Calculated properties

Formula & Space group & Case & Theory & Remark & Result \\
\hline
monoclinic RbLiZnO$_{2}$ & C2/m & (100) face, 14.3 Å film & PBEsol & - & ionization energy 2.93 eV \\
tetragonal ordered LaNiGe$_{0.5}$Si$_{0.5}$ & P4mm & point defect As$_{\mathrm{Si}}$, 1 in 4 & rev-vdW-DF2 & doubtful: it includes the strain energy of another functional's geometry & substitution energy -0.66 eV \\